With GFN1-xTB (tight binding), we obtain for Cu (I4/mmm, No. 139) a total-energy difference E − E_P63/mmc of 16.45 meV atom⁻¹. Calculations on Mn₃Ge (Pm-3m, No. 221) with r2SCAN (remark: doubtful) yield a total-energy difference E − E_P63/mmc of 10.70 meV atom⁻¹. With r2SCAN, we obtain for InSe (F-43m, No. 216) (remark: doubtful: it includes the strain energy of another functional's geometry) a total-energy difference E − E_P63/mmc of 332.0 meV atom⁻¹. Calculations on w-AlN with LDA (remark: doubtful: it includes the strain energy of another functional's geometry) yield a total-energy difference E − E_P63/mmc of -90.59 meV atom⁻¹. With LDA, we obtain for PtSb (Fm-3m, No. 225) (remark: doubtful: it includes the strain energy of another functional's geometry) a total-energy difference E − E_P63/mmc of 168.8 meV atom⁻¹. Calculations on WC-type NbN (P-6m2, No. 187) with WC (remark: doubtful: it includes the strain energy of another functional's geometry) yield a total-energy difference E − E_P63/mmc of -13.33 meV atom⁻¹. Calculations on NiSb (F-43m, No. 216) with WC (remark: doubtful: it includes the strain energy of another functional's geometry) yield a total-energy difference E − E_P63/mmc of 527.8 meV atom⁻¹. Calculations on low-temperature 4H-SrMnO₃ with r2SCAN (remark: not the ground state; doubtful: it includes the strain energy of another functional's geometry) yield a total-energy difference E − E_P63/mmc of -1.99 meV atom⁻¹. Calculations on rhombohedral graphite (C) (R-3m, No. 166) (C2/m starting geometry) with LDA (remark: doubtful: it includes the strain energy of another functional's geometry) yield a total-energy difference E − E_P63/mmc of 0.20 meV atom⁻¹. Calculations on antiferrodistortive SrTiO₃ with PBEsol+U (remark: doubtful: it includes the strain energy of another functional's geometry) yield a total-energy difference E − E_P63/mmc of -56.46 meV atom⁻¹. With rev-vdW-DF2, we obtain for BN (F-43m, No. 216) a total-energy difference E − E_P63/mmc of -4.81 meV atom⁻¹. Calculations on NaS (F-43m, No. 216) with PBE+D3(BJ) (remark: doubtful: it includes the strain energy of another functional's geometry) yield a total-energy difference E − E_P63/mmc of 829.0 meV atom⁻¹. Calculations on MnSb (P6₃/mmc, No. 194) (starting from the orthorhombic Pnma phase) with SevenNet-l3i5 (machine-learned potential) yield a total-energy difference E − E_P63/mmc of 0.00 meV atom⁻¹. Calculations on TiSb (P6₃/mmc, No. 194) (from an initial WZ structure) with LDA (remark: doubtful: it includes the strain energy of another functional's geometry) yield a total-energy difference E − E_P63/mmc of 423.4 meV atom⁻¹. With r2SCAN, we obtain for Ti₃Ga (Fm-3m, No. 225) (remark: doubtful: it includes the strain energy of another functional's geometry) a total-energy difference E − E_P63/mmc of 91.44 meV atom⁻¹. With PBEsol, we obtain for MgZn (R-3m, No. 166) (remark: doubtful: it includes the strain energy of another functional's geometry) a total-energy difference E − E_P63/mmc of 99.99 meV atom⁻¹. Calculations on PtBi (Pm-3m) with LDA (remark: doubtful: it includes the strain energy of another functional's geometry) yield a total-energy difference E − E_P63/mmc of 254.4 meV atom⁻¹. With PBEsol, we obtain for BaCO₃ (R32, No. 155) a total-energy difference E − E_P63/mmc of -26.68 meV atom⁻¹. Calculations on CuSe (P6₃mc, No. 186) with MACE-MPA-0 (machine-learned potential) (remark: doubtful: it includes the strain energy of another functional's geometry) yield a total-energy difference E − E_P63/mmc of 14.08 meV atom⁻¹. Calculations on SrO (P4/nmm, No. 129) with WC (remark: doubtful: it includes the strain energy of another functional's geometry) yield a total-energy difference E − E_P63/mmc of 185.8 meV atom⁻¹. Calculations on Ge (Ia-3, No. 206) with Tersoff (force field) yield a total-energy difference E − E_P63/mmc of 262.9 meV atom⁻¹. Calculations on TiGe (P6₃/mmc, No. 194) (optimized from the NiAs prototype) with WC (remark: doubtful: it includes the strain energy of another functional's geometry) yield a total-energy difference E − E_P63/mmc of -298.7 meV atom⁻¹. With MACE-MPA-0 (machine-learned potential), we obtain for zinc-blende CrSb (F-43m, No. 216) a total-energy difference E − E_P63/mmc of 491.0 meV atom⁻¹. With LDA, we obtain for TiAs (F-43m, No. 216) (remark: doubtful: it includes the strain energy of another functional's geometry) a total-energy difference E − E_P63/mmc of 784.7 meV atom⁻¹. With LDA, we obtain for WC-type HfN (remark: doubtful: it includes the strain energy of another functional's geometry) a total-energy difference E − E_P63/mmc of 378.3 meV atom⁻¹. Calculations on Sn (Ia-3) with GFN1-xTB (tight binding) yield a total-energy difference E − E_P63/mmc of 23.37 meV atom⁻¹. With PBEsol, we obtain for Cs₂Te (Fdd2, No. 43) a total-energy difference E − E_P63/mmc of 33.72 meV atom⁻¹. With PBE+D3(BJ), we obtain for wurtzite GeC (P6₃mc, No. 186) (from an initial WZ structure) a total-energy difference E − E_P63/mmc of -507.5 meV atom⁻¹. Calculations on TiZn₂ (Fd-3m, No. 227) (input symmetry: R32, No. 155) with LDA (remark: doubtful: it includes the strain energy of another functional's geometry) yield a total-energy difference E − E_P63/mmc of -8.33 meV atom⁻¹. With PBEsol, we obtain for TiP (Fm-3m, No. 225) (C2/m starting geometry) (remark: doubtful) a total-energy difference E − E_P63/mmc of -43.53 meV atom⁻¹. With PBE+D3(BJ), we obtain for zinc-blende ZnS a total-energy difference E − E_P63/mmc of -263.6 meV atom⁻¹. Calculations on FeSe (Pnma, No. 62) with LDA (remark: doubtful: it includes the strain energy of another functional's geometry) yield a total-energy difference E − E_P63/mmc of -78.19 meV atom⁻¹.